| Formula | Case | Theory | Remark | Core-level Zr 3d5/2 binding-energy shift (relative to the substrate's own line) [eV] | Initial-state part of the Zr 3d5/2 shift (relative to the substrate's own line) [eV] | Final-state (screening) part of the Zr 3d5/2 shift (relative to the substrate's own line) [eV] |
|---|---|---|---|---|---|---|
| hydroxyl-covered m-ZrO2(-111) with terminal OH at 2.3/nm², bridging OH at 2.3/nm² and H2O at 2.3/nm² | surface Zr atom (bonded to 6 O and H; 2.0 Å below the adsorbate-free surface's top heavy atom) beside the adsorbed product of the step O-H* + SiH3(NiPr2) → O-SiH3* + HNiPr2, surface concentration Γ = 0.75 nm⁻² | r²SCAN ΔSCF on r²SCAN+rVV10 geometries | its lab check passed, but had no case like this; the product may have lower forms; less sure for a transition metal in a compound | 0.22 | 0.15 | 0.07 |